{"formula": "ScZrSi2As2", "sg": "P4mm", "xc": "DFT-r2SCAN", "formation energy per atom [eV per atom]": -0.72}
{"formula": "Sc2Hf2BiSb", "sg": "I4mm", "xc": "DFT-PBEsol", "formation energy per atom [eV per atom]": -0.58}
{"formula": "Cd5Se3Te2", "sg": "Imm2", "xc": "SevenNet-0+D3(BJ) (machine-learned potential)", "lowest zone-center optical phonon frequency (negative if imaginary) [cm-1]": 25.11}
{"formula": "SrPbHf2O6", "sg": "Imm2", "xc": "DFT-PBEsol", "B0 [GPa]": 165}